harmonic transition-state theory on RPBE//rev-vdW-DF2 gives the elementary step CHC(O)CCHO* + O* → CC(O)CCHO* + OH* on Ir(100) a 300 °C reverse rate constant per site at unit coverages, log10(k/s⁻¹) of 9.2.